Simulation summary

According to DFT (r2SCAN), N5 Sc1 Zr3 in #8 has a magnetic moment of 0.00 μB/atom.